trigonal ordered BeZnS1.25Se0.75 (P3m1) / DFT (PBEsol) / elastic Debye temperature: 406.8 K
L12 Ti3Al (Pm-3m) / r2SCAN meta-GGA / longitudinal speed of sound in a polycrystal: 7.087 km/s / transverse speed of sound in a polycrystal: 4.123 km/s / elastic Debye temperature: 534.9 K [experiment: Ti0.75Al0.25 (alloy, α2): Debye temperature 495 K (calorimetric, low-temperature calorimetry)]
trigonal Na3HF2 (P-3m1) / SOGGA11 / formation energy: -1.7 eV/atom
CsH2N (P21/m) / r2SCAN meta-GGA (remark: without LO-TO splitting) / highest zone-center phonon: 3439 cm-1
tetragonal YC2 (I4/mmm), +1% uniaxial strain along [110] / N12 / lowest optical phonon at the zone centre (negative if imaginary): 314.1 cm⁻¹
rhombohedral SrNiZnGa (R3m), with the lattice vectors of SrAgZnGa / BEEF-vdW / lowest optical phonon at the zone centre (negative if imaginary): 60.22 cm⁻¹
Pb3CdTe4 (Pmmm), +2% biaxial strain in the (001) plane / BEEF-vdW / volume: 36 Å³/atom
Ga5P4Sb (Imm2), -0.5% biaxial strain in the (100) plane / mBEEF / mean in-plane stress, positive in tension: -0.909 GPa